Simulation summary

Crystal & Space group & System & Method & Remark & Result \\
\hline
Sc & P63/mmc & cleavage on the (01-12) plane, cut between atomic planes 1.29 Å apart & r2SCAN+rVV10 on r2SCAN geometries & not checked against measurements & relaxed W$_{sep}$ (1×1 cell, total for the two surfaces) 2.87 J/m²; sum of the unrelaxed surface energies of the two cleavage faces (γ$_{1}$ + γ$_{2}$) 3.03 J/m²; maximum traction under rigid separation (estimated at the r2SCAN peak-traction opening) 12.0 GPa \\
SiO$_{2}$ & P3$_{1}$21 & decohesion between adjacent (01-12) planes, α-quartz structure, cleaved between atomic planes 0.23 Å apart, O-terminated on one side and Si-terminated on the other & r²SCAN & not checked against measurements; a lower magnetic state may have been missed; may depend on the slab's thickness; the slab may have begun to change phase, so it may depend on the thickness; the clean faces are a reconstruction, which may need heat to form; the indices depend on the axes' setting, which may be turned 180° about c from the usual one & relaxed W$_{sep}$ (1×1 cell, total for the two surfaces) 2.65 J/m² \\
ZnSe & F-43m & cleavage on the (111) plane, cut between atomic planes 2.45 Å apart, with Zn outermost on one side and Se on the other & r²SCAN & not checked against measurements; may depend on the slab's thickness & relaxed W$_{sep}$ (1×1 cell, total for the two surfaces) 2.56 J/m²; sum of the unrelaxed surface energies of the two cleavage faces (γ$_{1}$ + γ$_{2}$) 2.64 J/m²; unrelaxed work of separation per bond broken 2.29 eV \\
MoP & P-6m2 & decohesion between adjacent (10-10) planes, WC-type, cleaved between atomic layers 1.87 Å apart to give P- and Mo-terminated surfaces & RPBE on rescaled r2SCAN geometries & not checked against measurements; may be of another magnetic state & relaxed W$_{sep}$ (1×1 cell, total for the two surfaces) 3.44 J/m²; sum of the unrelaxed surface energies of the two cleavage faces (γ$_{1}$ + γ$_{2}$) 4.39 J/m²; maximum traction under rigid separation (estimated at the r2SCAN peak-traction opening) 35.3 GPa \\